DFT results

a Mo2Sb3(100) slab [#12] (slab thickness = 11.8 Å) was studied in HSE06 hybrid DFT, where its vacuum work function equals 4.98 eV.

Within TASK, a two-dimensional crystal of SnGe2Te3 [#156] (2 layers thick) (remark: doubtful) is found to have a vacuum work function of 3.14 eV.

a Rb2CdSbH(010) slab [#11] (slab thickness = 4.7 Å) was studied in DFT (PBEsol), where its surface formation energy equals 0.31 J m-2.

Within HSE06+D3, a sheet of HfTiS4 [C2/m] (2 layers) is found to have a valence band maximum below the vacuum level of 6.62 eV.

Within HSE06 hybrid DFT, Sc5SiS5 [#12] is found to have an electronic density of states near the Fermi level (within about 0.4 eV) of 0.179 states/eV per atom.

V_Si (q = 0) (site 3 of 5) in Ge4Si7C [#146] (24-atom supercell) was studied in r2SCAN meta-GGA, where its mean outward displacement of first-shell atoms from the defect site equals -0.351 angstrom and its maximum host-atom displacement Δr_max equals 0.441 angstrom.

H_i (q = 0) in Ba6Os2N6O [#148] (30-atom supercell) was studied in DFT (PBEsol) (remark: doubtful), where its electronic density of states near the Fermi level (within about 0.4 eV) equals 0.507 states/eV per atom.

a Sr3Bi2(11-20) slab [#164] (slab thickness = 8.4 Å) was studied in DFT (PBEsol) (remark: doubtful: the gap is so narrow that the bands may be crossed or inverted), where its calculated band gap Eg equals 0.10 eV.

Within DFT (PBEsol), V_Cl (q = 0) in RbBrCl2 [#166] (48-atom supercell, referenced to the pure elements) is found to have a defect formation energy of 1.38 eV.

an AgH3NBr(010) slab [#11] (slab thickness = 8.9 Å) was studied in HSE06 hybrid DFT, where its z_max − z_min of the slab's atomic positions equals 7.917 angstrom and its shortest interatomic distance d_min equals 1.013 angstrom.

Within r2SCAN+D3(BJ), V_Tl (q = 0) in Rb2NaTlF6 [#225] (40-atom supercell, referenced to the pure elements) (remark: doubtful: the cell's symmetry or starting geometry may have kept it from a lower structure) is found to have a defect formation energy of 11.23 eV.

Within vdW-DF2, a VIr2(101) slab [#141] (slab thickness = 3.7 Å) is found to have a total magnetic moment per atom of 0.00 μ_B/atom.